## Ba2N2At [C2/c], (010) surface, 8.8 Å thick film
DFT-HSE06 results
remark: doubtful: this k-mesh is coarse for a metal
conduction band minimum below the vacuum level: 1.48 eV

## RhBr3 [C2/m], two-dimensional crystal, thickness 1 layer
rVV10 results
conduction band minimum below the vacuum level: 4.83 eV

## CdSnS2 [P63mc], (11-20) surface, 4.0 Å film
DFT-HSE06 results
conduction band minimum below the vacuum level: 3.00 eV

## Mg2K2Si2O7 [P-31m], (10-10) surface, 4.4 Å thick film
DFT-HSE06 results
conduction band minimum below the vacuum level: 0.90 eV

## NaICl2 [P63/mmc], (10-10) surface, 11.4 Å film
vdW-DF3-opt2 results
conduction band minimum below the vacuum level: 4.76 eV

## orthorhombic LaS2, (100) surface, 12.1 Å thick film
HISS results
conduction band minimum below the vacuum level: 3.33 eV

## ordered Cd0.6Hg0.4S0.4Te0.6 [Cm], (010) surface, 8.8 Å thick film
DFT-r2SCAN results
conduction band minimum below the vacuum level: 4.14 eV

## MoSSe [Pmmn], two-dimensional crystal, thickness 1 layer
r2SCAN+D3(BJ)-ATM results
conduction band minimum below the vacuum level: 4.17 eV

## Fr4OCl2 [I4/mmm], (100) surface, 5.8 Å thick film
r2SCAN+D4 results
conduction band minimum below the vacuum level: 0.90 eV

## Sn2PbSSe2 [I4/mmm], (110) surface, 14.8 Å thick film
DFT-r2SCAN results
conduction band minimum below the vacuum level: 3.64 eV

## AgSrTeF [P4/nmm], (100) surface, 10.7 Å thick film
r2SCAN+SOC results
conduction band minimum below the vacuum level: 2.31 eV

## HCdOF, film, in (010) orientation,, thickness: approx. 11 Å, indexing: ordered cell, substitution: Br for outermost F
N12-SX results
conduction band minimum below the vacuum level: 4.36 eV